Within r²SCAN+D3(BJ), Sn3SeS5 (R3) (remark: doubtful: it includes the strain energy of another functional's geometry) is found to have an energy of mixing from SnS2 and SnSe2 in the P-3m1 structure of 3.320 meV/atom.